formula  symmetry  functional  lowest optical phonon at the zone centre (negative if imaginary) [cm⁻¹]
strontium lead selenide Sr3PbSe4  P4/mmm, tetragonal  SevenNet-0 (machine-learned potential)  24.12